{"compound": "SnFeZnO4", "space_group": "#74", "method": "GW (G₀W₀@HSE06)", "calculated least direct gap [eV]": 1.38, "calculated band gap with spin-orbit coupling [eV]": 1.38, "quasiparticle weight at valence top": 0.75, "quasiparticle weight at conduction bottom": 0.84}
{"compound": "Cs2Ru(NO)(C2O4)Cl3", "space_group": "P-1", "method": "DFT-HSE06", "calculated least direct gap [eV]": 3.32, "calculated band gap with spin-orbit coupling [eV]": 3.30}
{"compound": "BaCu2ZrSe4", "space_group": "I222", "method": "DFT-HSE06", "calculated least direct gap [eV]": 2.02, "calculated band gap with spin-orbit coupling [eV]": 1.79}
{"compound": "PbHfAs2O8", "space_group": "#12", "method": "DFT-r2SCAN", "calculated least direct gap [eV]": 4.50, "calculated band gap with spin-orbit coupling [eV]": 4.10}